DFT results

HSE predicts that interstitial W in monoclinic HfO2 in P21/c (charge -1, spin 1/2, about C1 symmetry, nucleus: O with 1 W at 2.11 Å and 3 Hf at 2.11 to 2.17 Å, 2.11 Å from the atom with the most spin) has a smallest-magnitude principal value of the ¹⁷O hyperfine tensor of 1.63 MHz, an intermediate-magnitude principal value of the ¹⁷O hyperfine tensor of 5.51 MHz, a principal component of A(¹⁷O) with the largest absolute value of -15.4 MHz and a core correction A_1c to the ¹⁷O Fermi-contact hyperfine coupling of 3.22 MHz. scalar-relativistic Hartree-Fock gives a pair of neutral Te and Bi atoms in vacuum (lowest state found, referenced to the free atoms) (remark: not checked against measurements; lacks spin-orbit coupling, which matters here) an E_int at R = 2 Å of 6.558 eV, an E_int at R = 2.2 Å of 2.170 eV and an E_int at R = 2.4 Å of 0.305 eV. LDA + Kubo-Greenwood on PBEsol geometries gives randomly placed Cu atoms on Ir sites in Ir in Fm-3m (2.9 per 100 lattice sites, atoms at rest, averaged over directions) (remark: not checked against measurements) a ρ_0 of 10.1 μΩ·cm and a concentration-normalised residual resistivity of the defects of 3.5 μΩ cm per % of sites. RPBE//rev-vdW-DF2 predicts that the reaction CH3NCH2* → CH3N* + CH2* on Al-terminated Al3Ta(110) has an E_a from the adsorbed reactant of 0.97 eV and an apparent activation energy relative to the gas-phase reactant of 0.31 eV. transition-state theory on HSE06-D3(BJ)//r2SCAN+rVV10 gives the reaction [C2F3O2]* + MoCl5 → Cl* + [C2F3O2]MoCl4 at a full inhibitor layer of CF3COOH (bound by CF3COOH + OH* → C2O2F3* + H2O; 3.4 per nm²) on a-SiO2 with an OH site density of 4.1 sites/nm² (A = 1.45 nm², P = 10 Pa) (remark: not checked against measurements; one patch of a glass that a learned potential made; the slab has a lower form; with estimated vibrations) an Arrhenius activation energy of the surface reaction starting from the adsorbed state at 400 °C of 1.97 eV, a decadic logarithm of the rate coefficient in s⁻¹ for reaction out of the adsorbed state at 400 °C of -1.5, a log10(k_rev/s⁻¹) at 400 °C of 3.0 and a log10 of the reactive sticking probability at 400 °C of -15.3. ωB97M-V//ωB97X-D3(BJ) (ωB97X-V for some structures) gives the gas-phase silylation WOCl4 + SiH2Cl2 → WO(SiHCl2)Cl3 + HCl (remark: not checked against measurements) a ΔH‡ (298 K, singlet path, vs. separated reactants) of 145.9 kJ mol⁻¹. rev-vdW-DF2 predicts that SiH3I* → SiH2I* + H* on Cu(111) has a transition-state Si–H bond length for the bond being broken of 1.89 Å, a magnitude of the imaginary frequency at the transition state in the rigid-slab approximation of 437 1/cm, a Bader charge on the adsorbate in the transition state (net) of -0.13 e and a zero-point energy correction to the forward activation energy of -0.04 eV. PBE0-D3(BJ) gives the gas-phase reaction RhCl(cod) → Rh(cod) + Cl (cod: 1,5-cyclooctadiene) a reactant Rh-Cl distance to the leaving group of 2.269 Å, a Σ(Wiberg-Mayer bond orders) to the leaving ligand of 0.54, a relaxed force constant (1/compliance constant) of the scissile bond of 190 N/m, a total Bader charge of the departing ligand in the reactant complex of -0.60 e and a vertical electronic dissociation energy (unrelaxed fragments) of 418 kJ mol⁻¹.